Calculated properties

Task: estimate the rev-vdW-DF2 result for cyclo[CH(O)CH2CHCHCHCH](ads) + O(ads) → cyclo[CCHCH2CH(O)CHCH](ads) + OH(ads) on Ru(10-15) (remark: not checked against measurements).
Answer: reaction energy at infinite separation of the adsorbed species 0.51 eV

Q: What does rev-vdW-DF2 give for the reaction Mo(Cp)* + O* → Mo* + cyclo[CH(O)CHCHCHCH]* on Mo(110) (remark: this method puts whole depositions too far uphill)?
A: The reaction energy at infinite separation of the adsorbed species is 1.60 eV.